DFT results

1. Hf₂PdW (space group No. 123): DFT (LDA) density of states N(E) averaged over approximately EF ± 0.2 eV 0.678 states/eV per atom, average Fermi velocity 4.383 10⁵ m/s
2. Ag₂Sn₂Sr (space group No. 139): DFT (LDA) density of states N(E) averaged over approximately EF ± 0.2 eV 0.345 states/eV per atom
3. rock-salt HfC (space group Fm-3m), +3% biaxial strain in the (111) plane, other dimensions held: DFT-PBEsol density of states N(E) averaged over approximately EF ± 0.2 eV 0.150 states/eV per atom, strain energy 39.60 meV per atom, direction-averaged in-plane stress σip (positive for tension) 16.25 GPa
4. AsGaN₂Sb₂ (space group No. 156), same cell size and shape as In₂GaN₂As: DFT-HSE06 density of states N(E) averaged over approximately EF ± 0.2 eV 0.287 states/eV per atom
5. NbCoGa2 (space group P4/mmm), on the lattice of VCoGa2: DFT-PBEsol density of states N(E) averaged over approximately EF ± 0.2 eV 0.499 states/eV per atom, average Fermi velocity 4.075 10⁵ m/s, spin polarization near EF 20.10 %, largest local spin magnetic moment μ_spin 0.226 Bohr magnetons
6. GaMgRu (space group No. 107): rMGGAC density of states N(E) averaged over approximately EF ± 0.2 eV 0.402 states/eV per atom, average Fermi velocity 4.911 10⁵ m/s
7. In3Sn2 (space group P-3m1): LDA (VWN) density of states N(E) averaged over approximately EF ± 0.2 eV 0.493 states/eV per atom
8. In₂NaRbSi₂ (space group No. 99), same cell size and shape as KNaIn₂Si₂: optB86b-vdW density of states N(E) averaged over approximately EF ± 0.2 eV 0.197 states/eV per atom
9. SSe₅W₂Zr (space group No. 156): DFT-HSE06 density of states N(E) averaged over approximately EF ± 0.2 eV 0.195 states/eV per atom
10. AlAuTi (space group No. 189), same cell size and shape as TiIrAl: DFT-r2SCAN density of states N(E) averaged over approximately EF ± 0.2 eV 0.804 states/eV per atom
11. AuGe₃Sr (space group No. 107): DFT-PBEsol density of states N(E) averaged over approximately EF ± 0.2 eV 0.258 states/eV per atom
12. Ca₂Cl₃O₂ (space group No. 12), under uniaxial strain of -3% in the [100] direction: DFT-r2SCAN density of states N(E) averaged over approximately EF ± 0.2 eV 0.646 states/eV per atom